First-principles data

IrCu3 in P63/mcm was studied in r2SCAN, where its modulus of rigidity equals 53 GPa and its elastic modulus equals 147 GPa. the nickel aluminum silicide Ni2AlSi in P4/mmm, tetragonal was studied in r2SCAN, where its modulus of rigidity equals 81 GPa and its elastic modulus equals 213 GPa. Within r2SCAN, intermetallic NaBa12Ag6 in Im-3, cubic is found to have a modulus of rigidity of 6 GPa and an elastic modulus of 15 GPa. Ba4IrO7 in Pc was studied in r2SCAN, where its modulus of rigidity equals 37 GPa and its elastic modulus equals 95 GPa. TaNS in P213 was studied in r2SCAN+rVV10, where its modulus of rigidity equals 78 GPa and its elastic modulus equals 206 GPa. Cu3Ga2Ge5Ni8Zn in Amm2, orthorhombic was studied in r2SCAN, where its modulus of rigidity equals 66 GPa and its elastic modulus equals 174 GPa. Cu2H2O6S2Se2Y5 in R-3m, rhombohedral was studied in r2SCAN+D4, where its modulus of rigidity equals 32 GPa and its elastic modulus equals 86 GPa. Within r2SCAN+U, Rb2Ni2C6O15 in R-3c is found to have a modulus of rigidity of 13 GPa and an elastic modulus of 36 GPa.